C2H4 on 2×1-reconstructed Si0.5Ge0.5(100) with both atoms of each dimer capped by one H, associative (non-dissociative) adsorption at 0.82 nm⁻² | r²SCAN+rVV10 (remark: one random arrangement of the alloy; at best metastable, as a reacted form is lower in r2SCAN+rVV10) | minimum non-bonding separation of adsorbate H from surface Ge: 3.33 angstrom | largest change in carbon-hydrogen bond length on adsorption: 0.003 angstrom | largest Δd(C-C) on adsorption: 0.000 angstrom